DFT results

Task: estimate the r2SCAN+rVV10 result for tetragonal (P42/nmc) Hf0.5Zr0.5O2 with Mg on 6.25% of the cation sites and compensating vacancies on 3.12% of the O sites (clamped to the polar phase's (111) plane at -2% biaxial strain, in its own lowest orientation, one quasi-random Hf15Zr15Mg2O62 cell) (remark: this method missed its lab check; the tetragonal cell is distorted, and is tetragonal only on average).
Answer: energy relative to the polar orthorhombic Pca2_1 film -14.7 meV per formula unit

Q: What does LDA give for Hf<sub>0.5</sub>Zr<sub>0.5</sub>O<sub>2</sub> + 12.5 at.% Y (cation basis), orthorhombic Pbca, antipolar, with 3.12% of O sites empty to balance the dopant charge (epitaxially strained to the (001) plane of the polar phase at 0% biaxial strain, in its own lowest-energy orientation, single Hf<sub>14</sub>Zr<sub>14</sub>Y<sub>4</sub>O<sub>62</sub> SQS) (remark: not checked against measurements)?
A: The energy relative to the polar orthorhombic Pca2_1 film is 0.7 meV per formula unit.

Task: estimate the GGA-PBEsol result for tetragonal (P42/nmc) ZrO<sub>2</sub>:Lu with Lu at a cation-site fraction of 6.25% and compensating V_O at an O-site fraction of 1.56% (epitaxially strained to the (111) plane of the polar phase at +2% biaxial strain, in its own lowest-energy orientation, single Zr<sub>30</sub>Lu<sub>2</sub>O<sub>63</sub> SQS) (remark: the same calculation in r2SCAN+rVV10 missed its lab check; the tetragonal cell has distorted in this method).
Answer: energy relative to the polar orthorhombic Pca2_1 film -2.3 meV per formula unit

Q: What does GGA-PBEsol give for polar orthorhombic (Pca21) Hf0.5Zr0.5O2 (clamped to the polar phase's (011) plane at +2% biaxial strain, in its own lowest orientation, one quasi-random Hf16Zr16O64 cell) (remark: not checked against measurements)?
A: The energy relative to the polar orthorhombic Pca2_1 film is 0.0 meV per formula unit.

Q: What does HSE06 on r2SCAN+rVV10 geometries give for HfO<sub>2</sub> + 6.25 at.% Ca (cation basis), orthorhombic Pbca, antipolar, with 3.12% of O sites empty to balance the dopant charge (epitaxially strained to the (111) plane of the polar phase at -2% biaxial strain, in its own lowest-energy orientation, single Hf<sub>30</sub>Ca<sub>2</sub>O<sub>62</sub> SQS) (remark: not checked against measurements)?
A: The energy relative to the polar orthorhombic Pca2_1 film is -24.8 meV per formula unit.

Q: What does r2SCAN+rVV10 give for tetragonal (P42/nmc) Hf<sub>0.5</sub>Zr<sub>0.5</sub>O<sub>2</sub>:Sr with Sr at a cation-site fraction of 3.12% and compensating V_O at an O-site fraction of 1.56% (epitaxially strained to the (001) plane of the polar phase at +1% biaxial strain, in its own lowest-energy orientation, single Zr<sub>16</sub>Hf<sub>15</sub>SrO<sub>63</sub> SQS) (remark: this method missed its lab check; the tetragonal cell is distorted, and is tetragonal only on average)?
A: The energy relative to the polar orthorhombic Pca2_1 film is 34.1 meV per formula unit.

Q: What does GGA-PBEsol give for Hf<sub>0.5</sub>Zr<sub>0.5</sub>O<sub>2</sub> + 6.25 at.% Sr (cation basis), orthorhombic Pbca, antipolar, with 3.12% of O sites empty to balance the dopant charge (epitaxially strained to the (001) plane of the polar phase at 0% biaxial strain, in its own lowest-energy orientation, single Hf<sub>15</sub>Zr<sub>15</sub>Sr<sub>2</sub>O<sub>62</sub> SQS) (remark: not checked against measurements)?
A: The energy relative to the polar orthorhombic Pca2_1 film is -17.8 meV per formula unit.

Q: What does r2SCAN+rVV10 give for monoclinic (P21/c) HfO2 with Nd on 6.25% of the cation sites and compensating vacancies on 1.56% of the O sites (clamped to the polar phase's (111) plane at +2% biaxial strain, in its own lowest orientation, one quasi-random Hf30Nd2O63 cell) (remark: not checked against measurements)?
A: The energy relative to the polar orthorhombic Pca2_1 film is -4.0 meV per formula unit.

Q: What does r²SCAN give for tetragonal (P42/nmc) ZrO<sub>2</sub>:Nd with Nd at a cation-site fraction of 6.25% and compensating V_O at an O-site fraction of 1.56% (epitaxially strained to the (111) plane of the polar phase at 0% biaxial strain, in its own lowest-energy orientation, single Zr<sub>30</sub>Nd<sub>2</sub>O<sub>63</sub> SQS) (remark: the same calculation in r2SCAN+rVV10 missed its lab check; the tetragonal cell is distorted, and is tetragonal only on average)?
A: The energy relative to the polar orthorhombic Pca2_1 film is 3.7 meV per formula unit.

Task: estimate the r²SCAN result for HfO<sub>2</sub>:Sc (Pca2₁, 6.25% cation-site substitution, 1.56% of O sites vacant for charge balance) (epitaxially strained to the (111) plane of the polar phase at 0% biaxial strain, in its own lowest-energy orientation, single Hf<sub>30</sub>Sc<sub>2</sub>O<sub>63</sub> SQS) (remark: not checked against measurements).
Answer: energy relative to the polar orthorhombic Pca2_1 film -0.1 meV per formula unit

Q: What does HSE06 on r2SCAN+rVV10 geometries give for tetragonal (P42/nmc) Hf<sub>0.5</sub>Zr<sub>0.5</sub>O<sub>2</sub>:Ca with Ca at a cation-site fraction of 6.25% and compensating V_O at an O-site fraction of 3.12% (epitaxially strained to the (001) plane of the polar phase at -2% biaxial strain, in its own lowest-energy orientation, single Hf<sub>15</sub>Zr<sub>15</sub>Ca<sub>2</sub>O<sub>62</sub> SQS) (remark: the same calculation in r2SCAN+rVV10 missed its lab check; the tetragonal cell is distorted, and is tetragonal only on average)?
A: The energy relative to the polar orthorhombic Pca2_1 film is -23.0 meV per formula unit.

Task: estimate the HSE06 on r2SCAN+rVV10 geometries result for gadolinium-doped HfO<sub>2</sub>, monoclinic P21/c polymorph, 6.25% cation-site substitution, 1.56% of O sites vacant as compensation (epitaxially strained to the (111) plane of the polar phase at +1% biaxial strain, in its own lowest-energy orientation, single Hf<sub>30</sub>Gd<sub>2</sub>O<sub>63</sub> SQS) (remark: not checked against measurements; the monoclinic phase is strongly distorted).
Answer: energy relative to the polar orthorhombic Pca2_1 film 16.8 meV per formula unit

Task: estimate the GGA-PBEsol result for HfO<sub>2</sub>:Y (Pca2₁, 6.25% cation-site substitution, 1.56% of O sites vacant for charge balance) (epitaxially strained to the (111) plane of the polar phase at +3% biaxial strain, in its own lowest-energy orientation, single Hf<sub>30</sub>Y<sub>2</sub>O<sub>63</sub> SQS) (remark: not checked against measurements).
Answer: energy relative to the polar orthorhombic Pca2_1 film 0.0 meV per formula unit

Task: estimate the HSE06 on r2SCAN+rVV10 geometries result for scandium-doped Hf<sub>0.5</sub>Zr<sub>0.5</sub>O<sub>2</sub>, monoclinic P21/c polymorph, 12.5% cation-site substitution, 3.12% of O sites vacant as compensation (epitaxially strained to the (001) plane of the polar phase at +2% biaxial strain, in its own lowest-energy orientation, single Hf<sub>14</sub>Zr<sub>14</sub>Sc<sub>4</sub>O<sub>62</sub> SQS) (remark: not checked against measurements).
Answer: energy relative to the polar orthorhombic Pca2_1 film -89.4 meV per formula unit

Q: What does r²SCAN give for Sn-substituted ZrO<sub>2</sub> with the tetragonal P42/nmc structure and an Sn cation fraction of 6.25% (epitaxially strained to the (001) plane of the polar phase at 0% biaxial strain, in its own lowest-energy orientation, single Zr<sub>30</sub>Sn<sub>2</sub>O<sub>64</sub> SQS) (remark: the same calculation in r2SCAN+rVV10 missed its lab check)?
A: The energy relative to the polar orthorhombic Pca2_1 film is 29.9 meV per formula unit.

Task: estimate the HSE06 on r2SCAN+rVV10 geometries result for Ce-doped antipolar orthorhombic Pbca Hf<sub>0.5</sub>Zr<sub>0.5</sub>O<sub>2</sub> with 12.5% of the cation sites occupied by Ce (epitaxially strained to the (001) plane of the polar phase at +2% biaxial strain, in its own lowest-energy orientation, single Hf<sub>14</sub>Zr<sub>14</sub>Ce<sub>4</sub>O<sub>64</sub> SQS) (remark: not checked against measurements).
Answer: energy relative to the polar orthorhombic Pca2_1 film -1.4 meV per formula unit